Computed values

Task: estimate the r²SCAN result for Li interstitial at an a-type TED in silicon carbide (SiC) (P63mc, no. 186) (4H form, slip vector 1/3⟨11-20⟩ on (1-100), line sense along [0001], best core structure found by energy, defect repeat distance along the line 10.1 Å) (remark: not checked against measurements).
Answer: Fermi level above the bulk VBM at which the defect at the core changes between charge states +1 and -1 0.96 eV

Task: estimate the r²SCAN result for substitutional Re on the Si site at a perfect screw dislocation in silicon (Si) (Fd-3m, no. 227) (Burgers vector 1/2⟨110⟩, line along ⟨110⟩, core structure: glide set, reconstructed with a double period, one defect per 15.4 Å of line) (remark: not checked against measurements).
Answer: Fermi level above the bulk VBM at which the defect at the core changes between charge states 0 and -1 0.24 eV and (0/-1) transition level above the bulk valence band maximum for the defect in bulk material 0.21 eV

Q: What does r²SCAN give for Ti on Ga's site at the As core of the 30° Shockley partial in GaAs (F-43m) (Burgers vector 1/6⟨112⟩, line along ⟨110⟩, glide plane (111), core structure: glide set, with its core atoms paired along the line, one defect per 16.0 Å of line) (remark: not checked against measurements)?
A: The (+1/0) transition level above the bulk valence band maximum for the defect in bulk material is 0.37 eV.

Task: estimate the r²SCAN result for Cu_Al at the Al core of the 30° Shockley partial dislocation in aluminum arsenide (AlAs) (F-43m, no. 216) (Burgers vector 1/6⟨112⟩, line along ⟨110⟩, glide plane (111), core structure: glide set, with its core atoms paired along the line, one defect per 16.1 Å of line) (remark: not checked against measurements).
Answer: (+1/0) transition level above the bulk valence band maximum for the defect in bulk material 0.06 eV, (0/-1) transition level above the bulk valence band maximum for the defect in bulk material 0.41 eV and (-1/-2) transition level above the bulk valence band maximum for the defect in bulk material 0.95 eV